Simulation summary

Formula; Space group; Case; observed; Theory; Result
MgZn3S3Se; R3m; In substituting for Zn (next to 4 S), 1 in 12; -; DFT-PBEsol; "length of lattice vector a 3.933 Å; unit-cell parameter c 38.39 Å; average distance from the impurity site to the 4 nearest atoms 2.579 Å; volume change per atom 2.853 %"
cubic Hf4C3N; Pm-3m; substitutional Se impurity at the C site, site fraction 1/12; -; DFT-r2SCAN; "length of lattice vector a 4.658 Å; average distance from the impurity site to the 6 nearest atoms 2.508 Å; volume change per atom 3.609 %"
orthorhombic AgBiOCl2; Cmcm; -; -; r2SCAN+D3(BJ); "length of lattice vector a 3.606 Å; b lattice parameter 13.41 Å; unit-cell parameter c 8.643 Å; ρ_calc 6.415 g cm⁻³; mean NN distance 2.462 Å; mean spacing of neighbouring layers 6.707 Å"
orthorhombic MnFe3; Cmmm; -; -; DFT-PBEsol; "length of lattice vector a 2.777 Å; b lattice parameter 3.944 Å; unit-cell parameter c 7.960 Å; ρ_calc 8.473 g cm⁻³; mean NN distance 2.412 Å; minimum interatomic distance 2.412 Å"
tetragonal Hf2Au3In3; P-4m2; -; -; DFT-PBE; "length of lattice vector a 4.290 Å; unit-cell parameter c 8.818 Å; ρ_calc 13.22 g cm⁻³; mean NN distance 3.030 Å; average distance from Hf to its 12 nearest neighbors 3.062 Å"
monoclinic W3MoSi8; P2/m; -; -; DFT-PBEsol; "length of lattice vector a 4.516 Å; b lattice parameter 4.525 Å; unit-cell parameter c 7.833 Å"
InSb-I; -; -; a = 6.48 Å (cubic), density 5.78 g/cm³ (cubic); DFT-PBEsol; "length of lattice vector a 6.498 Å; ρ_calc 5.727 g cm⁻³; mean NN distance 2.814 Å; average distance from Sb to its 4 nearest neighbors 2.814 Å"
orthorhombic InGaAl2Sb4; Amm2; substitutional Sn impurity at the Ga site, site fraction 1/4; -; DFT-r2SCAN; "length of lattice vector a 4.462 Å; b lattice parameter 8.912 Å; unit-cell parameter c 12.60 Å; average distance from the impurity site to the 4 nearest atoms 2.900 Å; volume change per atom 1.918 %"
rhombohedral Sn2SSe; R-3m; substitutional Cl impurity at the Se site, doped with 25% chlorine; -; DFT-PBEsol; "length of lattice vector a 4.132 Å; unit-cell parameter c 20.48 Å; average distance from the impurity site to the 6 nearest atoms 3.023 Å; volume change per atom 1.019 %"
rhombohedral ZnSiN2; R3m; -; -; DFT-PBE; "length of lattice vector a 3.085 Å; unit-cell parameter c 15.69 Å"
hexagonal AuCuSn2; P-6m2; substitutional Bi impurity at the Sn site (next to 6 Au), site fraction 1/16; -; DFT-PBEsol; "length of lattice vector a 4.245 Å; unit-cell parameter c 10.54 Å; average distance from the impurity site to the 6 nearest atoms 2.917 Å; volume change per atom 0.895 %"
tetragonal Ba2AlTaO6; P4/mmm; -; -; DFT-PBE; "length of lattice vector a 4.031 Å; unit-cell parameter c 8.094 Å"
TiNbC2; R-3m; Hf substituting for Nb, 1 in 7; -; DFT-PBEsol; "length of lattice vector a 3.106 Å; unit-cell parameter c 15.15 Å; average distance from the impurity site to the 6 nearest atoms 2.237 Å; volume change per atom 0.783 %"
trigonal Sc2InN3; P-3m1; -; -; DFT-PBEsol; "length of lattice vector a 3.222 Å; unit-cell parameter c 7.779 Å"
tetragonal WO3; P4/nmm; -; a = 5.25, c = 3.915 Å (tetragonal, above 700 °C); DFT-PBEsol; "length of lattice vector a 5.332 Å; unit-cell parameter c 3.924 Å"
NiAl3; Cmmm; -; -; DFT-PBEsol; "length of lattice vector a 5.205 Å; b lattice parameter 7.538 Å; unit-cell parameter c 2.832 Å"
orthorhombic Hf3TiC4; Pmmm; -; -; DFT-PBEsol; "length of lattice vector a 3.212 Å; b lattice parameter 4.547 Å; unit-cell parameter c 6.419 Å"
trigonal InGaPAs; P3m1; -; -; DFT-PBEsol; "length of lattice vector a 4.064 Å; unit-cell parameter c 13.45 Å"
trigonal ScGe2SbTe5; P3m1; substitutional Ti impurity at the Sc site, site fraction 1/4; -; rev-vdW-DF2; "length of lattice vector a 4.196 Å; unit-cell parameter c 17.05 Å; average distance from the impurity site to the 6 nearest atoms 2.868 Å; volume change per atom -0.927 %"
GaAl5P6; Pm; S substituting for P (site 6 of 6), 1 in 12; -; DFT-PBEsol; "length of lattice vector a 6.698 Å; b lattice parameter 3.862 Å; unit-cell parameter c 9.404 Å; average distance from the impurity site to the 4 nearest atoms 2.426 Å; volume change per atom -0.696 %"
trigonal Sc2Ge2Te5; P-3m1; substitutional Ga impurity at the Ge site, site fraction 1/8; -; rVV10; "length of lattice vector a 4.225 Å; unit-cell parameter c 17.28 Å; average distance from the impurity site to the 6 nearest atoms 3.063 Å; volume change per atom -0.217 %"
orthorhombic Hf3ZrO8; Pmm2; -; -; DFT-PBE; "length of lattice vector a 3.598 Å; b lattice parameter 7.193 Å; unit-cell parameter c 5.241 Å"
rhombohedral FeCSe3; R-3c; -; -; DFT-PBEsol; "length of lattice vector a 5.758 Å; unit-cell parameter c 16.75 Å"
rhombohedral RbLaO2; R-3m; substitutional P impurity at the O site, site fraction 1/14; -; DFT-PBE; "length of lattice vector a 3.807 Å; unit-cell parameter c 20.16 Å; average distance from the impurity site to the 3 nearest atoms 2.973 Å; volume change per atom 4.630 %"
monoclinic InVC2; Cm; substitutional Hf impurity at the In site, doped with 25% hafnium, biaxially strained by +1.5% in the ordered crystal's own (11-20) plane; -; DFT-PBEsol; "length of lattice vector a 5.984 Å; b lattice parameter 3.330 Å; unit-cell parameter c 5.863 Å; average distance from the impurity site to the 4 nearest atoms 2.160 Å; volume change per atom -0.831 %"
LiPt6Pd; P4/mmm; Cd substituting for Li, 1 in 4; -; DFT-PBE; "length of lattice vector a 3.935 Å; unit-cell parameter c 7.887 Å; average distance from the impurity site to the 12 nearest atoms 2.816 Å; volume change per atom 1.711 %"
trigonal MgZn5O6; P31m; substitutional Cl impurity at the O site (site 2 of 3), site fraction 1/18; -; DFT-PBEsol; "length of lattice vector a 5.665 Å; unit-cell parameter c 5.294 Å; average distance from the impurity site to the 4 nearest atoms 2.396 Å; volume change per atom 3.927 %"
cubic Li4Zn4As3P; P-43m; -; -; DFT-PBEsol; length of lattice vector a 5.826 Å
Ga3N2P; P3m1; -; -; DFT-r2SCAN; "length of lattice vector a 3.400 Å; unit-cell parameter c 16.88 Å"
monoclinic GeSi5; P2/m; -; -; DFT-PBE; "length of lattice vector a 6.751 Å; b lattice parameter 3.898 Å; unit-cell parameter c 9.532 Å"
Zn2GeSiN4; Pc; -; -; DFT-PBEsol; "length of lattice vector a 5.109 Å; b lattice parameter 6.330 Å; unit-cell parameter c 5.338 Å; β (conventional cell) 90.02 °"
trigonal Hf2Se3Te; P3m1; -; -; PBE+D3(BJ); "length of lattice vector a 3.741 Å; unit-cell parameter c 12.50 Å"